First-principles data

## amorphous HfO2 with 6.7 OH per nm², C atom (bonded to 3 H and C; one of 3 alike) of intact adsorbed tBuCOOH, coverage 0.84 per nm²
r2SCAN ΔSCF on r2SCAN+rVV10 geometries results
remark: not checked against measurements; one small patch, and a learned potential made the glass; at best metastable, as a reacted form is lower
core-level C 1s binding-energy shift (relative to C bonded to 3 H and C in gaseous tBuCOOH, a mean over 3 such atoms): -0.97 eV
initial-state part of the C 1s shift (relative to C bonded to 3 H and C in gaseous tBuCOOH, a mean over 3 such atoms): 0.25 eV
final-state (screening) part of the C 1s shift (relative to C bonded to 3 H and C in gaseous tBuCOOH, a mean over 3 such atoms): -1.22 eV

## (10-10) surface of GaN with one NH2 group bound to each outermost gallium atom and one hydrogen atom to each outermost nitrogen atom, C atom (in CH5GaN; bonded to 3 H and Ga) of the adsorbed product of the step N-GaMe2* + NH3 → N-GaMe(NH2)* + CH4 (earlier: GaMe3 binds at N-H and loses Me as CH4), areal coverage of 1.01 per square nanometer
HSE06 ΔSCF on r2SCAN+rVV10 geometries results
remark: not checked against measurements; the product may have lower forms
C 1s binding energy shift with respect to C bound to 3 H and one Ga in gaseous trimethylgallium: -1.38 eV

## α-cristobalite-type SiO2(101) with a surface NH2 concentration of 4.9 × 10¹⁸ m⁻², C atom (in C6H18N3Sn; bonded to 3 H and N; one of 6 alike) of the adsorbed product of the step N-H* + Sn(NMe2)4 → N-Sn(NMe2)3* + HNMe2, areal coverage of 0.61 per square nanometer
r2SCAN ΔSCF on r2SCAN+rVV10 geometries results
remark: not checked against measurements; one of several forms of this termination; the surface is metastable, as it has a lower form; the product may have lower forms
ΔBE(C 1s) relative to C bound to 3 H and N in TDMASn vapor: -0.80 eV
initial-state C 1s CLS (ref.: C bonded to 3 H and N in gas-phase Sn(NMe2)4): -0.33 eV
relaxation contribution to the C 1s BE shift relative to C bonded to 3 H and N in the free Sn(NMe2)4 molecule: -0.47 eV

## bare Mo(110) slab, C atom (bonded to 3 H and C; C-C 1.52 Å) of intact adsorbed Hf(OEt)4, areal coverage of 0.65 per square nanometer
PBEsol ΔSCF on r2SCAN+rVV10 geometries results
remark: not checked against measurements; a charge-transfer final state, so the main line may lie higher
core-level C 1s binding-energy shift (relative to C bonded to 3 H and C in gaseous Hf(OEt)4, 1.52 Å from its heavy neighbour, after adding the adsorbate-free surface's work function): -0.88 eV